DFT results

According to r2SCAN meta-GGA, RbHf5N6(0001) surface (P63/mmc, hexagonal) has a workfunction of 2.60 eV.

At the r2SCAN meta-GGA level, the (100) surface of V2Re (P42/mnm) shows a workfunction of 4.45 eV.

At the r2SCAN meta-GGA level, the (210) surface of A15 Zr3Au (Pm-3n) shows a workfunction of 3.70 eV.

At the r2SCAN meta-GGA level, ReCoAu2Al3(010) surface (Cmcm, orthorhombic) (without spin polarization) shows a workfunction of 5.06 eV.